Computed values

At the r2SCAN meta-GGA level, Ga5N2P2As (Imm2) (uniaxial strain ε = -2% along [010]) (remark: doubtful) shows a directionally averaged hole effective mass (harmonic mean) of 0.218 m_e. According to r²SCAN+rVV10, C10H8Br2F2N2Pd (P-1) (remark: doubtful) has a directionally averaged hole effective mass (harmonic mean) of 3.309 m_e. At the HSE06 hybrid DFT level, NaNbO3 (Pm-3m) (under 2 GPa pressure) (remark: doubtful) shows a directionally averaged hole effective mass (harmonic mean) of 1.480 m_e. At the BLYP level, CaPb2Te3 (Immm) (+1% uniaxial strain along [010]) shows a directionally averaged hole effective mass (harmonic mean) of 0.179 m_e. According to r2SCAN meta-GGA, Pb2Hf2ZrO8 (C2/m) (under 15 GPa pressure) has a directionally averaged hole effective mass (harmonic mean) of 0.754 m_e and a median optical excitation energy of 7.910 eV. According to SCAN, Pb3HgSe4 (P1) (remark: doubtful) has a directionally averaged hole effective mass (harmonic mean) of 0.172 m_e. At the vdW-DF2 level, Sn6SSeTe4 (P-3m1) (remark: doubtful) shows a directionally averaged hole effective mass (harmonic mean) of 0.090 m_e. At the SCAN+rVV10 level, Cu3TaS3Te (R3m) shows a directionally averaged hole effective mass (harmonic mean) of 0.638 m_e. At the rVV10 level, C8H6I4 (P-1) shows a directionally averaged hole effective mass (harmonic mean) of 1.103 m_e. At the HLE17 level, Ga2STe2 (Imm2) ((100)-plane biaxial strain: -1.5%) shows a directionally averaged hole effective mass (harmonic mean) of 0.386 m_e. According to HSE06 hybrid DFT, Ho2CN2O2 (P-3m1) (remark: doubtful: the cells may be in different spin or electronic states, so their differences needn't come from the stated change) has a directionally averaged hole effective mass (harmonic mean) of 2.870 m_e and a maximum atom-resolved spin moment of 3.946 μ_B. At the r²SCAN+D3(BJ) level, H5NCl2 (Imm2) (sheared by +5.4% between the [010] and [001] axes) (remark: doubtful) shows a directionally averaged hole effective mass (harmonic mean) of 1.736 m_e. At the WC level, Rb2SnCl6 (Fm-3m) (in the K2SnCl6 lattice) (remark: doubtful) shows a directionally averaged hole effective mass (harmonic mean) of 1.233 m_e. At the HSE06+D3 level, C10H10F6ClN2P (C2/m) (remark: doubtful) shows a directionally averaged hole effective mass (harmonic mean) of 7.560 m_e. At the TASK level, Pb2SnZnTe4 (Pm) shows a directionally averaged hole effective mass (harmonic mean) of 0.650 m_e and a median optical excitation energy of 4.190 eV. According to AK13, CdMg3O4 (R-3m) (remark: doubtful) has a directionally averaged hole effective mass (harmonic mean) of 1.201 m_e. According to r²SCAN+D4, CO2 (Pbcn) (remark: doubtful) has a directionally averaged hole effective mass (harmonic mean) of 3.591 m_e. At the r2SCAN meta-GGA level, GeSi5 (C222) ((001)-plane biaxial strain: +1.5%) shows a directionally averaged hole effective mass (harmonic mean) of 0.208 m_e, an E(ε) − E(0) of 4.927 meV atom⁻¹ and an average in-plane stress (tensile positive) of 2.563 GPa. According to DFT (PBEsol), Sc2Al2B3N7 (Imm2) has a directionally averaged hole effective mass (harmonic mean) of 1.457 m_e. At the DFT (PBEsol) level, CaSbO3 (C2/m) (in the SrSbO3 lattice) shows a directionally averaged hole effective mass (harmonic mean) of 1.103 m_e, a G_H of 47.02 GPa, an E_Hill of 123.0 GPa, a ν_VRH of 0.308 and a longitudinal sound velocity v_l (polycrystalline) of 5.888 km/s. At the optB88-vdW level, Al4AsSb3 (I-42m) shows a directionally averaged hole effective mass (harmonic mean) of 0.175 m_e. According to r²SCAN+rVV10, Mn2Cl2BrI (R3m) (uniaxial strain ε = +0.5% along [0001]) has a directionally averaged hole effective mass (harmonic mean) of 0.643 m_e, a maximum atom-resolved spin moment of 4.536 μ_B, an E(ε) − E(0) of 0.020 meV atom⁻¹ and a uniaxial stress σ (positive in tension) of 0.112 GPa. According to DFT (PBEsol), CdMnSe2 (Cm) ((001)-plane biaxial strain: +1.6%) (remark: doubtful) has a directionally averaged hole effective mass (harmonic mean) of 0.396 m_e. According to r2SCAN meta-GGA, NaSbV4O12 (P-1) (+3% biaxial strain in (001), no Poisson relaxation) (remark: doubtful) has a directionally averaged hole effective mass (harmonic mean) of 5.377 m_e.